Mg2VO3 (Immm)
functional: PBEsol+SOC
magnetization M: 0.00 μB/atom

manganese chromium iron silicide Mn$_{3}$Cr$_{5}$Fe$_{3}$Si$_{5}$ (R3m), +3% biaxial strain in the (0001) plane
functional: PBEsol+DMFT
calculated energy gap: 0.00 eV

magnesium zinc molybdenum arsenide MgZnMo$_{2}$As$_{4}$ (P$\bar{3}$m1)
functional: AM05
enthalpy of formation: -0.20 eV/atom

CsBiSSe (R3m), -1.6% biaxial strain in the (0001) plane
functional: LDA
CBM effective mass: 0.19 m₀